Computed values

Compound & Theory & Remark & Result \\
\hline
amorphous antimony-tellurium-selenium (5 at.% Sb, 47 at.% Te and 48 at.% Se) & r²SCAN+rVV10 & a learned potential made the glass & mass density ρ$_{m}$ 5.200 g/cm³; tensile modulus 17.5 GPa; mean coordination 2.26; mean bond length ⟨d⟩ 2.643 Å; formation energy per atom 0.0748 eV/atom \\
amorphous Si$_{42}$O$_{5.8}$N$_{52.2}$ & r²SCAN with HSE06's shift & a learned potential made the glass & calculated E$_{g}$ (Tauc) 4.56 eV; refractive index at a wavelength of 633 nm 1.993 \\
amorphous Si-Al-Ta-O (cation ratio Si:Al:Ta = 54:24:22) & HSE06 & a learned potential made the glass & calculated gap with tail states 5.18 eV \\
amorphous gallium-germanium-arsenic-sulfur (15 at.% Ga, 20 at.% Ge, 25 at.% As and 40 at.% S) & r²SCAN+D3 & a learned potential made the glass & formation energy per atom -0.262 eV/atom \\
amorphous Zr$_{34}$La$_{1.8}$O$_{51.4}$N$_{12.8}$ & r2SCAN & a learned potential made the glass & ε(0) 24.9 \\
amorphous B44H35C21 at 2.160 g/cm³ & r²SCAN+rVV10 & a learned potential made the glass & tensile modulus 266 GPa; mean coordination 5.05; mean bond length ⟨d⟩ 1.687 Å; formation energy per atom 0.213 eV/atom; P 17 GPa \\
amorphous Si$_{20}$Al$_{11.2}$Y$_{7.3}$O$_{49.2}$N$_{12.3}$ & r2SCAN & a learned potential made the glass & ε(0) 9.05 \\
amorphous H40N27Si25C8 at 2.285 g/cm³ & r2SCAN & a learned potential made the glass & ε(0) 6.25 \\
amorphous Si$_{28.3}$B$_{8}$Ba$_{5.9}$O$_{24.3}$N$_{33.5}$ & r2SCAN & a learned potential made the glass & ε(0) 8.01 \\
amorphous As24Si11.5S41.3Se23.2 & a learned potential & - & ρ$_{mass}$ 2.971 g/cm³; number density (ρ$_{N}$) 33.89 atoms/nm³; mean coordination number ⟨r⟩ 2.472 \\
amorphous Co86Hf14 & r2SCAN & a learned potential made the glass & mass density ρ$_{m}$ 10.27 g/cm³; mean coordination 12.6; mean bond length ⟨d⟩ 2.596 Å; formation energy per atom -0.0258 eV/atom \\
amorphous silicon oxynitride (N/(N+O) = 0.28) & r²SCAN with HSE06's shift & a learned potential made the glass & calculated E$_{g}$ (Tauc) 5.53 eV; refractive index at a wavelength of 633 nm 1.642 \\